r2SCAN+rVV10 run on bare Ru(0001), reaction HfCp(NMe2)3 → C11H22HfN3* + H* (by C-H scission; HfCp(NMe2)3 = (cyclopentadienyl)tris(dimethylamido)hafnium) at a full inhibitor layer of butanethiol (bound by BuSH → C4H9S* + ½ H2; 5.7 per nm²), less one molecule per cell,, 1.57 nm² cell (remark: an unconfirmed saddle) finished: reacting C-H distance at the transition state = 2.00 Å, reacting H-Ru distance at the transition state = 1.74 Å, reacting C-Ru distance at the transition state = 3.68 Å